Computed values

At the r2SCAN level, Y2Zr2O7 (space group Ama2) shows a formation energy of -3.79 eV per atom. In the lab, Y2Zr2O7 (Fm-3m) shows a formation enthalpy of -985.18 kcal/mol (298 K).

At the DD-RSH-CAM level, aluminum nitride (space group F-43m) shows a computed excess of the least direct gap over the band gap by DD-RSH-CAM of 0.86 eV.

According to r2SCAN, radium oxide (space group P63/mmc) has a formation energy of -2.52 eV per atom.

At the r²SCAN+rVV10 level, HgCd3Se4 (space group Pmn21) shows a volume of 28.6 Å³ per atom.

According to r²SCAN+rVV10, quasi-harmonic to first order, InAl4P5 (space group I-4) has a mean linear thermal expansion at 300 K by r2SCAN of 3.5 10⁻⁶/K, a mean linear thermal expansion from 300 to 1000 K by r2SCAN of 4.5 10⁻⁶/K, a mean Grüneisen parameter at 300 K by r2SCAN of 0.56 and a thermal pressure coefficient at 300 K by r2SCAN of 0.90 MPa/K.

At the r²SCAN+rVV10 level, LiMgPtAuSb2 (space group Pmm2) shows a volume of 20.7 Å³ per atom.

At the PBEsol level, the (20-23) face of V4CAs3 (space group P63/mmc) shows a surface energy of 1.95 J/m².

At the rev-vdW-DF2 level, Sn2SbTe (space group P4/mmm) shows a magnetic moment of 0.00 μB per atom.

According to r²SCAN+U, delafossite SmCuO2 (temperature: 300) has a lattice thermal conductivity in its best direction at 300 K by the Boltzmann equation in r2SCAN+U of 14.42 W/(m K), a mean lattice thermal conductivity with one isotope of each element at 300 K by the Boltzmann equation in r2SCAN+U of 14.42 W/(m K), a share of the heat-carrying phonons' scattering that is by four-phonon collisions at 300 K by the Boltzmann equation in r2SCAN+U of 20.6 %, a free path beyond which half of the heat is carried at 300 K by the Boltzmann equation in r2SCAN+U of 135.8 nm, a lattice thermal conductivity along a at 300 K by the Boltzmann equation in r2SCAN+U of 13.53 W/(m K) and a lattice thermal conductivity along b at 300 K by the Boltzmann equation in r2SCAN+U of 13.53 W/(m K).

At the r²SCAN+U level, BaLaNiNbO6 (space group P21/m) shows a lowest optical vibration of 41 cm⁻¹.

According to Boltzmann equation in PET-MAD, on a structure that the potential relaxed and DFT didn't, alpha-aluminum fluoride (space group R-3c) (temperature: 300) has a share of the lattice thermal conductivity that is tunnelling between modes at 300 K by the Boltzmann equation in a learned potential of 2.87 %, a share of the heat-carrying phonons' scattering that is by four-phonon collisions at 300 K by the Boltzmann equation in a learned potential of 6.7 %, a free path beyond which half of the heat is carried at 300 K by the Boltzmann equation in a learned potential of 12.2 nm, a lattice thermal conductivity along a at 300 K by the Boltzmann equation in a learned potential of 17.34 W/(m K), a lattice thermal conductivity along b at 300 K by the Boltzmann equation in a learned potential of 17.34 W/(m K) and a lattice thermal conductivity along c at 300 K by the Boltzmann equation in a learned potential of 24.75 W/(m K). Measurements on AlF3 (phase not stated) find a thermal conductivity of 0.31 W/(m K) (cross-plane, 0.194-0.544 um film on sapphire).

According to HSE06, CsIn(SeO3)Br2 (space group P-1) has a formation energy of -1.28 eV per atom.

According to Boltzmann equation in r²SCAN, CsRbAl6Ge2Sb4 (space group Pm) (temperature: 300) has a mean lattice thermal conductivity in r2SCAN at 300 K of 1.05 W/(m K), a lattice thermal conductivity in its worst direction at 300 K by the Boltzmann equation in r2SCAN of 0.98 W/(m K), a ratio of the best direction's lattice thermal conductivity to the worst's at 300 K by the Boltzmann equation in r2SCAN of 1.15, a mean width of the phonons, as a share of their frequency, at 300 K by the Boltzmann equation in r2SCAN of 3.12 % and a share of the lattice thermal conductivity that is tunnelling between modes at 300 K by the Boltzmann equation in r2SCAN of 11.19 %.

According to r2SCAN, SnGe2O6 (space group P321) has a lattice thermal conductivity along a at 300 K by the Boltzmann equation in r2SCAN of 18.00 W/(m K), a lattice thermal conductivity along b at 300 K by the Boltzmann equation in r2SCAN of 18.00 W/(m K), a lattice thermal conductivity along c at 300 K by the Boltzmann equation in r2SCAN of 19.25 W/(m K), a free path beyond which half of the heat is carried at 300 K by the Boltzmann equation in r2SCAN of 137.5 nm, a mean lattice thermal conductivity with one isotope of each element at 300 K by the Boltzmann equation in r2SCAN of 18.90 W/(m K) and a share of the heat-carrying phonons' scattering that is by four-phonon collisions at 300 K by the Boltzmann equation in r2SCAN of 1.7 %.

At the r²SCAN+DMFT at 600 K with J = 0.95 eV and a fixed double counting level, TiVMn3Fe4Si3 (space group P3m1) (j: 0.95, double counting: fixed, bands: r2scan, kelvin: 600) (remark: with mostly assumed scattering) shows a paramagnet's power factor at 600 K by DMFT of 2.2 μW/(cm K²) and a paramagnet's electronic thermal conductivity at 600 K by DMFT of 2.0 W/(m K).

At the HSE06 level, lithium vanadium disulfide (space group R-3m) shows a computed least direct gap of 1.60 eV.